Calculated properties

We ran PET-MAD-S 1.6 (machine-learned potential) on a Nb₄AgSnC₂(11-20) slab (space group P-6m2) (4.8-Å-thick slab) and found that its γ_surf is 2.17 J/m^2.

When an Y₂Pd₂Cu₃(110) slab (space group C2/m) (7.7-Å-thick slab) is calculated with PBEsol, the γ_surf is 1.61 J/m^2.

When a Ga₄AlP₄Sb(010) slab (space group Cm) (7.9-Å-thick slab) is calculated with SOGGA (remark: doubtful: it includes the strain energy of another functional's geometry), the γ_surf is 0.78 J/m^2.

When a Mg₅Pt₆In(001) slab (space group Immm) (12.5-Å-thick slab) is calculated with PBEsol, the γ_surf is 1.67 J/m^2.

We ran SevenNet-0 (machine-learned potential) on the (100) surface of Mg2Y2Cu (space group Ibam) (12.7 Å film) and found that its γ_surf is 0.86 J/m^2.

We ran BLYP on a Mg₃La₃AuIn₂(10-10) slab (space group P-62m) (13.3-Å-thick slab) (remark: doubtful: it includes the strain energy of another functional's geometry) and found that its γ_surf is 0.80 J/m^2.

We ran GAM on the (100) surface of CaRuAsF (space group P4/nmm) (12.1 Å film) (remark: doubtful: it includes the strain energy of another functional's geometry) and found that its γ_surf is 1.01 J/m^2.

When a Mg₃RhCu₂(110) slab (space group P4/mmm) (8.9-Å-thick slab) is calculated with HISS (remark: doubtful: it includes the strain energy of another functional's geometry), the γ_surf is 1.34 J/m^2.